According to BLYP, PtPdNi2Si4 [Pm] has a formation enthalpy of -0.33 eV atom⁻¹. At the PBE level, wurtzite AlN (-1.6% uniaxial strain along [0001]) shows an average lateral strain of 0.339 %. According to AM05, ZnCdMgO₃ [Imm2] (+3% uniaxial strain along [100], other dimensions held) has a calculated bandgap of 0.76 eV. At the rSCAN level, Ti2AlRuO6 [R3] (remark: doubtful: it includes the strain energy of another functional's geometry) shows a formation enthalpy of -2.74 eV atom⁻¹. According to PBEsol, CrTi₂ZrC₄ [C2/m] (-0.5% biaxial strain in the (001) plane) has a net magnetic moment μ of 0.14 μB per atom. According to PBE+D3(BJ), MoSSe [P-6m2] (-2.4% uniaxial strain along [1-100]) has a calculated direct gap Eg,dir of 1.008 eV. According to PET-MAD-S 1.6 (machine-learned potential), Al₄PSb₃ [Pmm2] has a formation enthalpy of -0.34 eV atom⁻¹. According to PBEsol, TiPd2Zn [P4/mmm] (+1% biaxial strain in the (001) plane) has a mean atomic volume of 14.7 A^3/atom. According to SevenNet-l3i5 (machine-learned potential), Zr₂Mg₄SiGeN₈ [P1] (remark: without LO-TO splitting) has a maximum zone-center phonon frequency (no LO-TO splitting) of 774 cm-1. At the MACE-MPA-0 (machine-learned potential) level, Ti₂Co₃Si₄ [P3̄m1] (remark: without LO-TO splitting) shows a maximum zone-center phonon frequency (no LO-TO splitting) of 360 cm-1. According to MACE-MPA-0 (machine-learned potential), marcasite-type FeSe2 [Pnnm] (-1.5% uniaxial strain along [001]) (remark: without LO-TO splitting) has a maximum zone-center phonon frequency (no LO-TO splitting) of 242 cm-1. According to PBE0@PBE, Ge₂SiN₄ [Cc] has a calculated bandgap of 4.68 eV. At the PBE+U level, HgPtGd [Pnma] shows a formation enthalpy of -0.80 eV atom⁻¹. According to PBE, TaSiC₂ [P3m1] has a density of states within about 0.2 eV of the Fermi energy of 0.491 states/eV per atom and an average Fermi velocity of 3.250 10⁵ m/s. At the LDA level, GeSi2N4 [R3m] (+3.6% biaxial strain in the (11-20) plane, other dimensions held) (remark: doubtful) shows a strain energy per atom of 48.45 meV per atom. According to PET-OMat-S (machine-learned potential), NbTaC₂ [P4/mmm] has a Voigt–Reuss–Hill shear modulus of 166.9 GPa, a polycrystalline Young's modulus (Hill) of 422.6 GPa, a C11 of 511.5 GPa, a C12 of 248.2 GPa, a C13 of 141.2 GPa and a C33 of 619.7 GPa. At the PBEsol level, NaNbN2 [R-3m] (+3% biaxial strain in the (0001) plane) shows a strain energy per atom of 29.19 meV per atom and a direction-averaged in-plane stress σip (positive for tension) of 12.78 GPa. At the PBE0@PBE level, AlIn₂As₂Sb [Imm2] shows a calculated bandgap of 1.33 eV. According to r2SCAN, MnP-type CrP (+1.5% biaxial strain in the (001) plane) has a density of states within about 0.2 eV of the Fermi energy of 0.737 states/eV per atom, a strain energy per atom of 6.176 meV per atom and a direction-averaged in-plane stress σip (positive for tension) of 5.446 GPa. At the PBEsol level, GeSi₂C₂Sn [Imm2] (-0.75% biaxial strain in the (010) plane) shows a mean atomic volume of 14.6 A^3/atom. At the PBE level, NiFeO₂ [P3m1] shows an a-axis length of 3.010 angstrom, a c lattice constant of 14.74 angstrom, a density of 6.311 g/cc, an average nearest-neighbor distance of 2.118 angstrom, a smallest first-neighbour distance of iron of 2.123 angstrom and a longest Fe–X distance (X = first-shell neighbor) of 2.158 angstrom. According to HSE06@PBE, ZrSiO₄ [Cmmm] has a calculated bandgap of 3.40 eV. Experiment gives ZrSiO4 (amorphous) a band gap of 6.0 eV. At the r2SCAN level, Y3InC [Pm-3m] (+2.4% biaxial strain in the (110) plane, other dimensions held) shows an average nearest-neighbor distance of 2.693 angstrom, a smallest first-neighbour distance of indium of 3.478 angstrom and a longest In–X distance (X = first-shell neighbor) of 3.562 angstrom. At the revPBE level, TiHfPb₂O₆ [Pmm2] shows a calculated bandgap of 2.42 eV.